Simulation summary

Within r2SCAN+rVV10, ThOs(CN)6 (P312, No. 149) is found to have a computed energy gap of 3.88 eV.